{"compound": "CH3F adsorbed on Rh(211)", "method": "rev-vdW-DF2", "remark": "this method missed its lab check on binding energies", "harmonic Gibbs free energy of adsorption at 10 Pa and 200 °C [eV]": 0.66, "harmonic Gibbs free energy of adsorption at 10 Pa and 300 °C [eV]": 0.86, "harmonic Gibbs free energy of adsorption at 10 Pa and 400 °C [eV]": 1.05}
{"compound": "Cu(111) with adsorbed SnCl₄ and no other surface species or termination layer", "system": "coverage 1.14 per nm², reacted: split into SnCl2 (on Cu) and 2 × Cl (on Cu), 2 Sn-Cl bonds opened", "method": "rev-vdW-DF2", "shortest bond from adsorbate Sn to surface Cu [Å]": 2.72}
{"compound": "amorphous phase of In-Ga-Zn-O with 2:1:1 cation stoichiometry", "system": "O atom (bonded to 3 In at 2.03 to 2.12 Å), non-defective cell, melt-quench realization 6", "method": "LAK on r2SCAN geometries", "remark": "such values missed their lab check; a learned potential made the glass", "¹⁷O NMR quadrupolar coupling parameter C_Q [MHz]": 3.75}
{"compound": "reaction Ru(CH2CHCHCH2)(PhEt)(g) + 16 CH3CH(CH3)OH(g) → Ru(s) + 16 CH3C(CH3)O(g) + 12 CH4(g)", "system": "PhEt: ethylbenzene", "method": "r2SCAN+rVV10//rev-vdW-DF2", "remark": "this method missed its lab check, putting depositions too far uphill", "electronic energy change of the reaction, ΔE [eV]": -0.90, "free energy of reaction, ΔG_r, at 200 °C and a partial pressure of 1 bar for each gas [eV]": -11.50, "free energy of reaction, ΔG_r, at 300 °C and a partial pressure of 1 bar for each gas [eV]": -13.37, "free energy of reaction, ΔG_r, at 400 °C and a partial pressure of 1 bar for each gas [eV]": -15.23}
{"compound": "random bcc W₀.₉₁₇Ru₀.₀₈₃ at a shear displacement of b/2 on the (110) plane (b = 1/2[1-11])", "system": "before any segregation", "method": "RPBE on r2SCAN geometries", "remark": "not checked against measurements", "GSFE [mJ/m²]": 1387}
{"compound": "reaction Ta(Cp)* → Ta(cyclo[CCHCHCHCH])* + H* on N-terminated ε-TaN(10-11)", "method": "rev-vdW-DF2", "remark": "this method puts whole depositions too far uphill", "ΔE of reaction with adsorbates at infinite separation [eV]": -0.44}
{"compound": "a-HfO₂ surface, F surface density 6.7 nm⁻²", "system": "reaction Hf(hfac)2* + 2 F* → Hf vacancy + HfF2(hfac)2(g) at a top Hf atom (originally bonded to 5 F and 1 O), 1.19 nm^2 surface supercell", "method": "HSE06-D3(BJ)//r2SCAN+rVV10", "remark": "not checked against measurements; crowded by its periodic images; one patch of a glass that a learned potential made; the surface is metastable, as it has a lower form", "etch product desorption energy [eV]": 4.15}
{"compound": "MoHCp adsorbed on Mo/N-terminated β-Mo2N(001)", "method": "RPBE//rev-vdW-DF2", "remark": "the same calculation in rev-vdW-DF2 missed its lab check", "formation energy w.r.t. Mo(s) + CH₄(g) + H₂(g) [eV]": 6.00}
{"compound": "TiBe", "space_group": "Pm-3m", "method": "DFT-PBEsol", "a-axis length [Å]": 2.906, "measured": "a = 2.94 Å (B2, CsCl type, metastable phase, approximate stoichiometry)"}
{"compound": "a-SiCN:H with 21 at.% H (modeled as Si₄₆N₃₂C₂₆H₂₈)", "system": "one Kr atom, at the saddle point in the ring of 9 Si, 4 C and 5 N atoms forming one cell's bottleneck, centered 1.28 Å from the closest atom of the undeformed glass, with a closest contact of 2.17 Å between Kr and H", "method": "r2SCAN+rVV10", "remark": "the glass is a bond-switching model", "Bader charge on Kr [e]": 0.00, "max. atomic displ. (host atoms) [Å]": 1.37, "strain energy of the glass network [eV]": 1.78}
{"compound": "an adlayer of CH3O on Co/Si-terminated CoSi(100)", "system": "1.17 nm² cell", "method": "RPBE//rev-vdW-DF2", "remark": "not checked against measurements; the surface itself rearranges; lies above a mixture of thinner and denser layers in rev-vdW-DF2", "ΔE_f per adsorbate at θ = 7.7 nm⁻² (ref. CH₄(g), H₂O(g), H₂(g)) [eV]": 1.29}
{"compound": "amorphous In-Ga-Zn oxide (In:Ga:Zn = 3:2:1)", "system": "O atom (bonded to 3 In and 1 Zn; 3.87 Å from the defect) at interstitial H (charge -1; as H on metal; nearest metals In at 1.9 Å, In at 2.0 Å, Ga at 2.8 Å, Ga at 3.0 Å and In at 3.5 Å)", "method": "HSE06 on r2SCAN geometries", "remark": "such values missed their lab check; a learned potential made the glass; the structure isn't a minimum in HSE06; usually not the lowest form at this charge", "¹⁷O NMR quadrupolar coupling parameter C_Q [MHz]": 4.29}
{"compound": "the gas-phase dissociative electron attachment e⁻ + tBuCHO → CH3C(CH2)(CH3)CHO + H⁻", "system": "parent molecule: 2,2-dimethylpropanal", "method": "r2SCAN-D4//ωB97X-D3(BJ)", "remark": "not checked against measurements", "thermochemical reaction threshold ΔE(0 K) [eV]": 3.38}
{"compound": "polar Pca2₁ ZrO₂ with cation-site fractions of 3.12% Ca and 6.25% Nb", "system": "relaxed lattice parameters and positions (zero stress), one Zr₂₉Nb₂CaO₆₄ SQS, no configurational averaging", "method": "DFT (r2SCAN)", "remark": "not checked against measurements", "polycrystalline bulk modulus in the Hill approximation [GPa]": 195, "shear modulus G (VRH) [GPa]": 103}
{"compound": "OH- and NH-terminated β-Si₃N₄(0001) (6.0 OH/nm², 6.0 NH/nm²)", "system": "reaction O-H* + Ru(EtCp)(dmpd) → O-Ru(EtCp)* + Hdmpd (Ru(EtCp)(dmpd) = (2,4-dimethylpentadienyl)(ethylcyclopentadienyl)ruthenium), simulation cell cross-section 1.50 nm²", "method": "rev-vdW-DF2//r2SCAN+rVV10", "remark": "r2SCAN+rVV10 missed its lab check on barriers; the slab has a lower form", "activation barrier from the adsorbed state [eV]": 1.02, "transition-state energy relative to the separated reactants [eV]": 0.15}
{"compound": "an isolated pair of neutral Ni and Y atoms", "system": "lowest electronic state found, spin-unrestricted", "method": "scalar-relativistic r2SCAN", "mean-square total spin ⟨S²⟩ at a distance of 2 Å": 0.77}
{"compound": "rutile TiO₂ supercell (8 formula units) with 1 Mg and 1 W substituting for Ti atoms", "system": "most stable configuration found, cell and ions fully relaxed, P1 symmetry, ideal rutile axes (a ≤ b)", "method": "r2SCAN+rVV10", "remark": "not checked against measurements", "cell length a [Å]": 4.611, "lattice constant b [Å]": 4.611, "unit cell parameter c [Å]": 2.974, "volume per f.u. [Å^3]": 31.61, "largest absolute difference between a cell angle and 90° [°]": 0.3}
{"compound": "bare amorphous InGaZnO4", "system": "C atom (bonded to 3 H and N; C-N 1.47 Å) of intact adsorbed Sn(NMe2)4, coverage 0.86 per nm²", "method": "PBEsol ΔSCF on r2SCAN+rVV10 geometries", "remark": "its lab check passed, but had no case like this; one small patch, and a learned potential made the glass", "C 1s XPS binding energy referred to the vacuum level of the surface before adsorption and calibrated to a single measured peak [eV]": 291.53}
{"compound": "diamond cubic Si", "space_group": "Fd-3m", "system": "Pt on Si's site next to interstitial O, charge -1, spin 1/2, about Cs symmetry, nucleus: Si with 4 Si at 2.35 to 2.37 Å, 3.81 Å from the atom with the most spin, mean of 2 alike", "method": "PBEsol on HSE06 geometries", "remark": "not a gapped ground state in this method; sensitive to the k-mesh", "N↑ − N↓ in the atom's Voronoi cell [electrons]": 0.025}
{"compound": "CuAl", "space_group": "C2/m", "system": "randomly placed Al atoms on Cu sites, 6.0 per 100 lattice sites, or 12% of the Cu sites", "method": "r2SCAN on PBEsol geometries", "electronic density of states at the Fermi energy, N(E_F) [states/(eV atom)]": 0.22}
{"compound": "reaction Pt(CH3)2(CO)2(g) + SiH3N(CH3)2(g) → PtSi(s) + CH3NCH2(g) + 2 CO(g) + 2 H2(g) + 2 CH3(g)", "method": "r2SCAN+rVV10//rev-vdW-DF2", "remark": "this method missed its lab check, putting depositions too far uphill", "electronic energy change of the reaction, ΔE [eV]": 3.92, "free energy of reaction, ΔG_r, at 200 °C and a partial pressure of 1 bar for each gas [eV]": 0.24, "free energy of reaction, ΔG_r, at 300 °C and a partial pressure of 1 bar for each gas [eV]": -0.42, "free energy of reaction, ΔG_r, at 400 °C and a partial pressure of 1 bar for each gas [eV]": -1.07}
{"compound": "the gas-phase dissociative ionization e⁻ + BCl2(OH) → BCl(OH) + Cl⁺ + 2 e⁻", "method": "CCSD(T)//ωB97X-D3(BJ)", "remark": "not checked against measurements", "thermochemical reaction threshold ΔE(0 K) [eV]": 18.01}
{"compound": "[Cr(H₂O)₆]³⁺ + C₃H₃N₂⁻ ⇌ [Cr(C₃H₄N₂)(OH)(H₂O)₄]²⁺ + H₂O in water", "system": "ligand, in any protonation state: pyrazole", "method": "PBE0-D3(BJ)/SMD//B3LYP-D4 with no outer waters", "remark": "the same calculation in ωB97M-V/SMD missed its lab check; the method's mean absolute error on like measurements is 8.8 log units", "log10 of the stability constant at 25 °C": 29.3}
{"compound": "gas-phase dissociative electron attachment e⁻ + SiH3(CH2tBu) → SiH2(CH2tBu) + H⁻", "method": "B2GP-PLYP-D3(BJ)//ωB97X-D3(BJ)", "remark": "not checked against measurements", "thermochemical reaction threshold ΔE(0 K) [eV]": 3.31}